- gas-phase reaction GeF4(CO) → GeF4 + CO: ωB97M-V//PBE0-D3(BJ) (remark: not checked against measurements; a ligand is only loosely held) BDE_298 6.7 kJ/mol, free energy change ΔG for the reaction at 298 K, 1 bar -24 kJ/mol, free energy change ΔG for the reaction at 500 K, 1 bar -48 kJ/mol, free energy change ΔG for the reaction at 700 K, 1 bar -72 kJ/mol